Computed values

crystal & symmetry & case & theory & peak figure of merit with electrons at 600 K for the lattice scaled from 300 K \\
\hline
Zn$_2$Sn$_3$Te$_5$ (zinc tin telluride) & R3m, No. 160 & temperature: 600, bands: hse06, carriers: electrons, doping: 19 & derived from AMSET without the carriers' screening of phonons (r2SCAN's bands fitted to HSE06's, with spin-orbit coupling), and from the phonons' Boltzmann equation (r2SCAN+rVV10) & 0.92 \\